Computed values

crystal, space group, theory, remark, result
Cs2RbHoF6 (cesium rubidium holmium fluoride), P21/c, HSE06, 4f levels left out, computed direct gap E_g^dir 8.57 eV
C10H8Cl4CuN2, P-1, r2SCAN+rVV10, -, C 2p orbital occupancy per atom 2.7; DOS-weighted average of E − E_VBM over occupied C 2p states -5.49 eV; Cl 3p orbital occupancy per atom 5.3; DOS-weighted average of E − E_VBM over occupied Cl 3p states -2.46 eV